Computed values

Ba1 Li2 Te2 (I4/mmm, #139) was studied in r2SCAN+rVV10, where its formation energy equals -1.52 eV per atom.

Within HSE06 hybrid DFT, Ge2 P2 Zn1 (I41/amd, #141) is found to have a theoretical least direct gap of 0.17 eV.

Within r2SCAN, harmonic, perovskite cesium cadmium fluoride is found to have a lowest optical phonon at Γ (negative if imaginary) by r2SCAN of 84 cm⁻¹, a highest phonon at Γ without the LO shift by r2SCAN of 374 cm⁻¹, a lowest phonon among the waves that double the cell (negative if imaginary) by r2SCAN of 61 cm⁻¹, a most imaginary phonon (negative, or 0 if there is none) by r2SCAN of 0 cm⁻¹, a top of the phonon spectrum by r2SCAN of 469 cm⁻¹ and a mean phonon frequency by r2SCAN of 173 cm⁻¹.

Rb4CuAuCl8 (Cmmm) was studied in HSE06 hybrid DFT, where its theoretical least direct gap equals 0.83 eV.

Within r2SCAN, quasi-harmonic to first order, tetragonal lanthanum fluoride selenide is found to have a mean linear thermal expansion at 300 K by r2SCAN of 14.3 10⁻⁶/K, a mean linear thermal expansion from 300 to 1000 K by r2SCAN of 14.9 10⁻⁶/K, a mean Grüneisen parameter at 300 K by r2SCAN of 1.96, a thermal expansion along a at 300 K by r2SCAN of 14.7 10⁻⁶/K, a thermal expansion along b at 300 K by r2SCAN of 14.7 10⁻⁶/K and a thermal expansion along c at 300 K by r2SCAN of 13.5 10⁻⁶/K.

Cs2 S5 Si1 Ti1 (P-1, #2) was studied in HSE06 hybrid DFT, where its theoretical least direct gap equals 2.25 eV.

F6 Pb1 Pt1 (R-3, #148) was studied in r2SCAN meta-GGA, where its electronic permittivity by r2SCAN equals 3.40.

Within HSE06 hybrid DFT, Ba2SrWO6 (R-3) is found to have a theoretical least direct gap of 4.46 eV.